Crystal  Symmetry  Case  Functional  Remark  Result
ReMo₂S₆  Cm  free-standing 2D crystal, 1L  PET-OMat-S (machine-learned potential)  doubtful: it includes the strain energy of another functional's geometry  ΔH$_{f}$ -0.72 eV per atom
trigonal Cd$_{5}$HgS$_{5}$Se  #157  As$_{S}$ center (next to 4 Cd), doped with 20% arsenic  DFT (r2SCAN)  -  unit-cell parameter a 7.245 Å; c-axis lattice parameter 6.995 Å; ⟨d$_{NN}$⟩ (dopant site, 4-fold coordination) 2.592 Å; relative change in volume per atom 1.725 %
trigonal Pb$_{3}$S$_{2}$Se  #164  -  PET-OMat-S (machine-learned potential)  -  elastic stiffness c44 39.33 GPa; ν$_{VRH}$ 0.278; polycrystalline longitudinal sound velocity 3.287 km s⁻¹; polycrystalline transverse sound velocity 1.823 km s⁻¹; Debye temperature from elastic constants 199.1 K
cubic AlCo$_{4}$Fe$_{3}$  #229  -  PW91  -  average DOS within approximately ±0.4 eV of the Fermi level 0.558 states/eV per atom; spin polarisation near the Fermi level -28.73 %; max. atomic spin moment m$_{s}$ 2.801 Bohr magnetons